Simulation summary

Crystal & Space group & Case & Functional & Remark & Result \\
\hline
gas-phase ion-pair formation e⁻ + GaMe2(OH) → GaMe2⁺ + OH⁻ + e⁻ & - & - & r2SCAN-D4//ωB97X-D3(BJ) & not checked against measurements & thermochemical threshold E_th(0 K) 8.92 eV \\
cubic NiSi2 & #225 & interstitial cobalt atom (Co_i) & r²SCAN & the real crystal may never be dilute in its defects & relaxation volume in a 192-site supercell 4.5 Å^3; separation between the defect atom and its nearest Si neighbour 2.40 Å; Q_Bader(Co), defect atom -0.16 e \\
gaseous AlCl2(NC4H8) & - & name: dichloro(pyrrolidino)aluminium & CCSD(T)//ωB97X-D3(BJ) & not checked against measurements & IP_ad 8.20 eV; EA (adiabatic) 0.70 eV; anion vertical detachment energy 1.81 eV \\
polar Pca2₁ phase of Hf0.5Zr0.5O2 with 6.25 cat.% Al and compensating vacancies on 1.56% of O sites & - & (111) film, -1% biaxial strain, Hf15Zr15Al2O63 SQS cell, homogeneous polarization switching via the tetragonal phase & r2SCAN+rVV10 & this method missed its lab check; the tetragonal structure is distorted; real films switch at far lower fields & homogeneous-switching coercive field from the path's steepest slope, forward 13.1 MV/cm; E_c (intrinsic, max. path slope, backward) 4.7 MV/cm \\